Calculated properties

We ran r²SCAN on r²SCAN+rVV10 geometries on 2H-WS2 (P63/mmc) with Fe on 4.17% of the W sites (7.7×10²⁰ cm⁻³) (bulk layered crystal, periodic array of neutral dopants, at the undoped r2SCAN+rVV10 lattice, site symmetry -6m2, no spin-orbit coupling) (remark: not checked against measurements; another form is close in energy, and other methods may prefer it; the valence band edge is ill-defined) and found that its mean energy of the second-lowest minority-spin Fe d level in the conduction band above the valence band edge is 1.99 eV, its second-lowest minority-spin Fe d conduction-band level, bottom above the VBM is 1.91 eV, its top of the second-lowest minority-spin Fe d level in the conduction band above the valence band edge is 2.08 eV, its electron occupancy of the next-to-lowest minority-spin Fe d level lying in the conduction band is 0.0 % and its Fe weight of the second-lowest minority-spin Fe d state in the conduction band is 44 %.